Calculated properties

crystal & symmetry & case & functional & result \\
\hline
C2Cl16Si6 & P-1 & at 4.5 GPa & HSE06+D3 & unit-cell edge length a 8.042 Å; b lattice parameter 8.411 Å; unit-cell edge length c 8.572 Å; ρ 2.552 g/cm³; mean distance to the closest neighbouring atom 1.964 Å; shortest center-to-vertex distance in the Si coordination polyhedron 1.873 Å \\
Ge4Si5C3 & Cm & - & r2SCAN meta-GGA & unit-cell edge length a 21.80 Å; b lattice parameter 3.846 Å; unit-cell edge length c 5.576 Å; ρ 3.356 g/cm³; mean distance to the closest neighbouring atom 1.949 Å; interaxial angle β in the conventional cell 98.58 ° \\
famatinite-type In3GaAs4 & I-42m & -3% uniaxial strain along [001] & r2SCAN meta-GGA & unit-cell edge length a 6.064 Å; unit-cell edge length c 11.62 Å; ρ 5.548 g/cm³; mean distance to the closest neighbouring atom 2.528 Å; shortest center-to-vertex distance in the Ga coordination polyhedron 2.465 Å; longest Ga–neighbour distance in the first coordination sphere 2.465 Å \\
BeCu$_2$ZrS$_4$ & Fmm2 & - & HSE06 hybrid DFT & unit-cell edge length a 7.582 Å; b lattice parameter 7.580 Å; unit-cell edge length c 10.34 Å; ρ 3.975 g/cm³; mean distance to the closest neighbouring atom 2.209 Å \\